Relaxed structures from a DFT study of S on O's site next to Sr on Hf's site in HfO2 (P21/c); at a 3-fold site of O

They can include metastable forms, forms that only their symmetry keeps from distorting, and reference structures, such as a clean host or a free molecule. Many lattices were held, and may come from another functional. Learned potentials proposed many of the starting structures, and made any amorphous part.

A supercell with the defect (31 Hf, 63 O, 1 S and 1 Sr atoms, charge +2), relaxed in r2SCAN:
96
Lattice="1.7293 0 -10.4475 9.3624 0 5.2101 -5.1136 -10.3633 0.0068" pbc="T T T"
O -1.232 -8.54 -9.501
Sr 2.919 -0.271 -9.097
O -0.715 -5.94 -8.728
O 1.113 -9.122 -7.958
O 1.039 -3.895 -7.957
S -1.283 -8.012 -7.934
O 1.61 -6.518 -7.743
O 1.435 -1.466 -7.711
O -1.475 -9.419 -7.094
O 3.362 -4.316 -7.007
Hf -0.006 -5.369 -6.766
Hf 5.073 -5.403 -6.739
Hf 5.305 -0.206 -6.56
Hf 2.256 -7.963 -6.289
Hf 7.285 -2.878 -6.335
Hf 2.172 -2.807 -6.316
O 3.903 -1.606 -6.153
O 3.961 -6.936 -6.046
O -1.268 -6.842 -5.971
O 5.754 -9.082 -5.386
O 0.686 -9.08 -5.276
O 0.618 -3.922 -5.342
O 5.678 -3.928 -5.346
O 6.26 -6.451 -5.093
O 1.099 -6.435 -5.14
O 6.243 -1.27 -5.079
O 1.129 -1.242 -5.118
O -2.149 -8.713 -4.48
O 7.978 -3.469 -4.461
O 2.965 -8.63 -4.389
O 2.93 -3.427 -4.426
Hf 9.677 -2.411 -4.161
Hf -0.453 -7.562 -4.132
Hf 4.718 -7.634 -4.1
Hf -0.452 -2.372 -4.149
Hf 4.641 -2.381 -4.127
Hf -3.378 -10.146 -3.672
Hf 1.757 -4.961 -3.718
Hf 6.834 -4.968 -3.707
Hf 1.794 -10.137 -3.637
O 3.464 -6.044 -3.455
O -1.64 -6.105 -3.384
O 8.578 -0.873 -3.424
O 3.442 -0.92 -3.349
O 0.175 -9.023 -2.705
O 0.172 -3.85 -2.731
O 5.293 -3.802 -2.733
O 5.272 -8.981 -2.585
O 0.704 -6.514 -2.525
O 5.723 -6.431 -2.487
O 0.684 -1.33 -2.535
O 5.783 -1.316 -2.509
O -2.621 -9.457 -1.767
O 2.496 -9.526 -1.768
O 7.625 -4.316 -1.832
O 2.503 -4.245 -1.79
Hf 4.165 -5.399 -1.576
Hf 9.392 -0.212 -1.552
Hf -0.864 -5.426 -1.515
Hf 4.215 -0.199 -1.527
Hf 1.353 -7.989 -1.122
Hf 1.25 -2.78 -1.11
Hf 6.495 -2.788 -1.131
Hf 6.261 -7.908 -1.011
O -2.011 -6.937 -0.773
O 3.072 -6.936 -0.829
O 8.177 -1.729 -0.821
O 2.886 -1.482 -0.524
O -0.229 -9.106 -0.113
O -0.218 -3.977 -0.108
O 4.873 -3.945 -0.149
O -0.006 -1.451 -0.094
O 4.818 -9.115 -0.04
O 0.361 -6.41 0.081
O 5.329 -6.438 0.129
O 5.364 -1.287 0.062
O 2.022 -8.604 0.836
O 7.165 -3.466 0.794
O 2.006 -3.248 0.936
Hf 3.925 -2.578 0.964
Hf 3.751 -7.562 1.115
Hf -1.09 -7.507 1.058
Hf 0.915 -10.164 1.489
Hf 6.063 -5.006 1.534
Hf 0.913 -4.916 1.535
O 2.646 -5.975 1.77
O 7.709 -0.892 1.792
O 4.418 -9.032 2.502
O 4.475 -3.917 2.48
O 4.634 -1.376 2.584
O 4.922 -6.541 2.727
O 1.591 -9.536 3.427
O 6.765 -4.351 3.421
Hf 8.433 -0.215 3.687
Hf 5.534 -7.956 4.106
O 7.103 -1.677 4.368

A supercell with the defect (31 Hf, 63 O, 1 S and 1 Sr atoms, charge +2), relaxed in HSE06:
96
Lattice="1.7293 0 -10.4475 9.3624 0 5.2101 -5.1136 -10.3633 0.0068" pbc="T T T"
O -1.235 -8.535 -9.481
Sr 2.879 -0.248 -9.1
O -0.723 -5.952 -8.711
O 1.122 -9.124 -7.959
O 1.049 -3.899 -7.964
S -1.279 -8.029 -7.929
O 1.601 -6.518 -7.738
O 1.426 -1.468 -7.704
O -1.461 -9.422 -7.11
O 3.374 -4.295 -7.028
Hf -0.013 -5.371 -6.769
Hf 5.067 -5.402 -6.741
Hf 5.303 -0.215 -6.554
Hf 2.26 -7.963 -6.287
Hf 7.292 -2.882 -6.336
Hf 2.174 -2.808 -6.315
O 3.897 -1.599 -6.133
O 3.945 -6.913 -6.023
O -1.272 -6.835 -5.961
O 5.759 -9.077 -5.397
O 0.627 -3.921 -5.35
O 5.692 -3.926 -5.356
O 0.696 -9.084 -5.282
O 6.25 -6.454 -5.088
O 1.09 -6.437 -5.134
O 6.231 -1.273 -5.071
O 1.118 -1.241 -5.112
O -2.144 -8.723 -4.492
O 7.994 -3.488 -4.483
O 2.979 -8.651 -4.407
O 2.938 -3.442 -4.441
Hf -0.457 -2.371 -4.151
Hf 9.671 -2.412 -4.162
Hf -0.459 -7.563 -4.135
Hf 4.713 -7.631 -4.1
Hf 4.634 -2.382 -4.125
Hf -3.375 -10.146 -3.671
Hf 1.758 -4.962 -3.719
Hf 6.841 -4.969 -3.708
Hf 1.797 -10.138 -3.634
O -1.65 -6.123 -3.367
O 3.452 -6.059 -3.438
O 8.568 -0.891 -3.404
O 3.433 -0.931 -3.332
O 0.184 -9.024 -2.709
O 0.183 -3.851 -2.738
O 5.304 -3.802 -2.744
O 5.279 -8.977 -2.583
O 0.693 -6.512 -2.519
O 5.718 -6.428 -2.484
O 0.673 -1.327 -2.532
O 5.772 -1.313 -2.502
O 2.506 -9.509 -1.786
O -2.617 -9.446 -1.774
O 7.636 -4.296 -1.85
O 2.512 -4.234 -1.81
Hf 4.158 -5.398 -1.581
Hf 9.389 -0.21 -1.55
Hf -0.868 -5.43 -1.514
Hf 4.208 -0.197 -1.524
Hf 1.356 -7.988 -1.122
Hf 1.252 -2.783 -1.112
Hf 6.499 -2.785 -1.134
Hf 6.262 -7.899 -1.007
O -2.02 -6.926 -0.755
O 3.063 -6.92 -0.814
O 8.165 -1.71 -0.802
O 2.883 -1.475 -0.514
O 4.879 -3.938 -0.159
O -0.223 -9.101 -0.114
O -0.207 -3.982 -0.117
O -0.012 -1.461 -0.094
O 4.828 -9.111 -0.043
O 0.352 -6.416 0.088
O 5.322 -6.439 0.133
O 5.357 -1.286 0.067
O 2.035 -8.623 0.816
O 7.175 -3.483 0.773
O 2.025 -3.281 0.903
Hf 3.926 -2.58 0.957
Hf 3.748 -7.563 1.113
Hf -1.094 -7.504 1.064
Hf 0.918 -10.158 1.489
Hf 6.071 -5.004 1.532
Hf 0.916 -4.918 1.533
O 2.633 -5.998 1.791
O 7.692 -0.913 1.812
O 4.428 -9.032 2.495
O 4.49 -3.92 2.469
O 4.616 -1.38 2.589
O 4.913 -6.54 2.734
O 1.609 -9.511 3.405
O 6.778 -4.335 3.401
Hf 8.427 -0.219 3.683
Hf 5.533 -7.95 4.103
O 7.089 -1.658 4.389

A supercell with the defect (31 Hf, 63 O, 1 S and 1 Sr atoms, charge +2), relaxed in PBEsol:
96
Lattice="1.7293 0 -10.4475 9.3624 0 5.2101 -5.1136 -10.3633 0.0068" pbc="T T T"
O -1.229 -8.526 -9.508
Sr 2.854 -0.208 -9.083
O -0.733 -5.959 -8.715
O 1.113 -9.12 -7.953
O 1.039 -3.899 -7.957
S -1.269 -7.975 -7.921
O 1.61 -6.517 -7.745
O 1.43 -1.472 -7.71
O -1.473 -9.413 -7.08
O 3.367 -4.312 -7.012
Hf 0.002 -5.369 -6.764
Hf 5.076 -5.408 -6.739
Hf 5.302 -0.208 -6.563
Hf 2.251 -7.968 -6.291
Hf 7.285 -2.881 -6.335
Hf 2.175 -2.811 -6.315
O 3.903 -1.609 -6.142
O -1.26 -6.856 -5.987
O 3.953 -6.933 -6.041
O 5.749 -9.078 -5.391
O 0.687 -9.083 -5.272
O 0.621 -3.921 -5.34
O 5.679 -3.927 -5.343
O 1.096 -6.433 -5.141
O 6.255 -6.447 -5.099
O 6.247 -1.271 -5.077
O 1.128 -1.242 -5.117
O -2.152 -8.703 -4.474
O 7.986 -3.481 -4.465
O 2.965 -8.63 -4.391
O 2.933 -3.428 -4.425
Hf 9.679 -2.411 -4.163
Hf -0.448 -7.561 -4.129
Hf 4.717 -7.625 -4.102
Hf -0.447 -2.368 -4.147
Hf 4.644 -2.374 -4.127
Hf -3.378 -10.141 -3.672
Hf 1.756 -4.955 -3.716
Hf 6.824 -4.964 -3.707
Hf 1.792 -10.135 -3.638
O 3.462 -6.046 -3.452
O -1.635 -6.098 -3.394
O 8.577 -0.876 -3.422
O 3.441 -0.917 -3.35
O 0.175 -9.023 -2.703
O 0.175 -3.848 -2.73
O 5.293 -3.803 -2.73
O 5.277 -8.988 -2.593
O 0.704 -6.517 -2.528
O 5.723 -6.438 -2.492
O 0.684 -1.33 -2.535
O 5.781 -1.319 -2.509
O -2.618 -9.457 -1.768
O 2.499 -9.528 -1.77
O 7.628 -4.319 -1.831
O 2.504 -4.25 -1.795
Hf 4.165 -5.406 -1.574
Hf -0.859 -5.428 -1.518
Hf 4.215 -0.205 -1.525
Hf 9.39 -0.22 -1.549
Hf 1.351 -7.995 -1.123
Hf 1.253 -2.782 -1.106
Hf 6.493 -2.794 -1.13
Hf 6.261 -7.919 -1.016
O -2.009 -6.932 -0.775
O 3.072 -6.94 -0.828
O 8.174 -1.729 -0.818
O 2.885 -1.487 -0.529
O -0.227 -9.108 -0.112
O -0.218 -3.977 -0.107
O 4.876 -3.945 -0.145
O 0 -1.449 -0.09
O 4.819 -9.12 -0.043
O 0.364 -6.407 0.077
O 5.33 -6.437 0.123
O 5.362 -1.284 0.062
O 2.024 -8.605 0.834
O 7.167 -3.462 0.793
O 2.015 -3.266 0.922
Hf 3.925 -2.571 0.965
Hf 3.756 -7.558 1.114
Hf -1.084 -7.513 1.055
Hf 0.914 -10.162 1.491
Hf 6.061 -4.999 1.532
Hf 0.914 -4.917 1.532
O 2.643 -5.984 1.776
O 7.708 -0.892 1.794
O 4.421 -9.03 2.502
O 4.473 -3.917 2.483
O 4.641 -1.378 2.587
O 4.924 -6.54 2.723
O 1.593 -9.537 3.425
O 6.768 -4.35 3.416
Hf 8.437 -0.221 3.685
Hf 5.536 -7.956 4.106
O 7.106 -1.676 4.374

A supercell with the defect (31 Hf, 63 O, 1 S and 1 Sr atoms, charge +2), relaxed in RPBE:
96
Lattice="1.7293 0 -10.4475 9.3624 0 5.2101 -5.1136 -10.3633 0.0068" pbc="T T T"
O -1.228 -8.557 -9.512
Sr 2.992 -0.312 -9.093
O -0.704 -5.93 -8.755
O 1.096 -9.114 -7.956
S -1.284 -7.989 -7.932
O 1.024 -3.884 -7.948
O 1.628 -6.515 -7.752
O 1.457 -1.453 -7.725
O -1.498 -9.418 -7.072
O 3.338 -4.354 -6.967
Hf 0 -5.37 -6.766
Hf 5.078 -5.405 -6.736
Hf 5.306 -0.199 -6.567
Hf 2.253 -7.962 -6.293
Hf 7.281 -2.875 -6.332
Hf 2.17 -2.802 -6.318
O 3.915 -1.622 -6.189
O 3.993 -6.987 -6.096
O -1.258 -6.865 -5.994
O 5.752 -9.093 -5.364
O 0.672 -9.08 -5.266
O 0.605 -3.926 -5.334
O 5.661 -3.932 -5.334
O 1.111 -6.432 -5.151
O 6.272 -6.447 -5.1
O 6.262 -1.267 -5.088
O 1.144 -1.238 -5.128
O -2.162 -8.694 -4.456
O 2.94 -8.588 -4.355
O 2.912 -3.397 -4.4
O 7.956 -3.434 -4.423
Hf 9.688 -2.404 -4.161
Hf -0.45 -7.562 -4.129
Hf 4.728 -7.643 -4.1
Hf -0.45 -2.371 -4.15
Hf 4.648 -2.382 -4.13
Hf -3.382 -10.145 -3.67
Hf 1.757 -4.96 -3.719
Hf 6.829 -4.969 -3.704
Hf 1.792 -10.134 -3.638
O 3.486 -6.014 -3.492
O 8.603 -0.834 -3.462
O -1.619 -6.071 -3.415
O 3.456 -0.9 -3.377
O 0.16 -9.02 -2.699
O 0.157 -3.847 -2.724
O 5.276 -3.801 -2.72
O 5.263 -8.985 -2.583
O 0.721 -6.518 -2.533
O 5.73 -6.439 -2.494
O 0.697 -1.336 -2.539
O 5.796 -1.324 -2.52
O -2.632 -9.479 -1.753
O 7.603 -4.355 -1.799
O 2.485 -4.269 -1.753
O 2.471 -9.565 -1.73
Hf 4.166 -5.404 -1.576
Hf 9.398 -0.213 -1.557
Hf -0.861 -5.422 -1.516
Hf 4.221 -0.204 -1.534
Hf 1.349 -7.992 -1.121
Hf 1.246 -2.775 -1.11
Hf 6.493 -2.793 -1.129
Hf 6.254 -7.92 -1.012
O 3.093 -6.974 -0.859
O 8.202 -1.767 -0.859
O -1.994 -6.961 -0.803
O 2.891 -1.496 -0.542
O -0.238 -9.118 -0.11
O -0.23 -3.967 -0.098
O 4.86 -3.955 -0.14
O 0.009 -1.425 -0.087
O 4.799 -9.122 -0.03
O 0.375 -6.396 0.071
O 5.337 -6.432 0.125
O 5.371 -1.287 0.055
O 7.14 -3.428 0.831
O 1.987 -8.558 0.885
O 1.972 -3.181 0.999
Hf 3.919 -2.577 0.971
Hf 3.748 -7.557 1.118
Hf -1.083 -7.51 1.051
Hf 0.91 -10.172 1.491
Hf 6.054 -5.004 1.538
Hf 0.916 -4.908 1.537
O 2.678 -5.92 1.726
O 7.741 -0.844 1.753
O 4.402 -9.027 2.515
O 4.458 -3.909 2.497
O 4.649 -1.369 2.571
O 4.935 -6.543 2.718
O 1.546 -9.594 3.474
O 6.741 -4.384 3.457
Hf 8.437 -0.205 3.694
Hf 5.534 -7.963 4.111
O 7.138 -1.72 4.326
